First-principles data

r2SCAN gives BiF3 [#63] an E_form of -2.60 eV/atom. As measured, BiF3 (phase not stated) has a formation enthalpy of -216 kcal/mol (298 K). MACE-MPA-0 (machine-learned potential) predicts that Fe4PdPt4 [I4/mmm] has an E_form of -0.15 eV/atom. r²SCAN+D4 gives a sheet of InGa3Se4 [Cm] (1 layer) (remark: doubtful: it includes the strain energy of another functional's geometry) an E_form of -0.61 eV/atom. HSE06 gives CuInNi2 [#119] (remark: doubtful: it includes the strain energy of another functional's geometry) an E_form of -0.03 eV/atom. rVV10 gives HfS4Ti [#12] an E_form of -1.55 eV/atom. HSE06 gives MgSc2SiSn [#26] (remark: doubtful: it includes the strain energy of another functional's geometry) an E_form of -0.61 eV/atom. SCAN+rVV10 predicts that Ag2Au5Pd2 [#12] (remark: doubtful: it includes the strain energy of another functional's geometry) has an E_form of -0.11 eV/atom. PBEsol predicts that GaS [#140] has an E_form of -0.49 eV/atom. Measurements on GaS (P63/mmc) find a formation enthalpy of -196 kJ/mol. PET-OMat-S (machine-learned potential) predicts that Pt3Sn2 [#62] has an E_form of -0.42 eV/atom. vdW-DF2 gives NO2Zr6 [#58] (remark: doubtful: it includes the strain energy of another functional's geometry) an E_form of -1.66 eV/atom. PET-MAD-S 1.6 (machine-learned potential) predicts that NaPoSe2 [I41/amd] has an E_form of -0.63 eV/atom. r2SCAN predicts that C3NZr6 [#5] has an E_form of -1.08 eV/atom. SevenNet-0 (machine-learned potential) predicts that TcPdO4 [P21/c] has an E_form of -1.02 eV/atom. rSCAN gives InMg2Rh [#63] (remark: doubtful: it includes the strain energy of another functional's geometry) an E_form of -0.39 eV/atom. WC predicts that TiPtNiZn [I-4m2] (remark: doubtful: it includes the strain energy of another functional's geometry) has an E_form of -0.64 eV/atom. PBEsol predicts that Mo2Ta3W [#65] has an E_form of -0.09 eV/atom.